SrCaO2 [I41/amd], +1.5% uniaxial strain along [110] | rigid-ion Morse (force field) | average volume per atom 15.4 A^3/atom
GaAl2As2Sb [I-4m2], at 1.5 GPa | PBEsol | average volume per atom 24.3 A^3/atom